Computed values

A (001)-oriented surface of Au₃Ag₂In₂ (#2) (19.8 Å slab) was studied in MS-B86bl, where its work function equals 3.86 eV. Within HSE06, a (101̄0)-oriented surface of Pb₂CdSTe₂ (#164) (11.3 Å slab) is found to have an average nearest-neighbour interatomic distance of 2.892 Å, a slab thickness between the outermost nuclei of 10.31 Å and a minimum interatomic distance of 2.775 Å. A (001)-oriented surface of CsClF₂ (#58) (9.7 Å slab) was studied in PBEsol, where its electron affinity equals 2.86 eV. Within HSE06, a (001)-oriented surface of RuRh₂ (#139) (22.7 Å slab) is found to have an average DOS within approximately ±0.2 eV of the Fermi level of 0.786 states/eV per atom. Within r²SCAN, Ca₅Ir₃S₄O₈ (#38) is found to have a calculated energy band gap of 0.00 eV. Within HISS, a (100)-oriented surface of LaPdAgSn₂ (#129) (6.8 Å slab) is found to have a work function of 3.94 eV. Ba₂AuCu₃As₄ (#115) was studied in r²SCAN, where its a-axis lattice constant equals 4.502 Å and its cell parameter along the c axis equals 10.22 Å. Within r²SCAN, CaLa₂Ag₂Al₇ (#160) is found to have a theoretical density of 4.802 g/cc, an average nearest-neighbour interatomic distance of 2.856 Å, an a-axis lattice constant of 5.668 Å, a cell parameter along the c axis of 26.94 Å, a mean separation ⟨d⟩ between calcium and its 16 closest neighbors of 3.384 Å and a mean separation ⟨d⟩ between lanthanum and its 16 closest neighbors of 3.422 Å.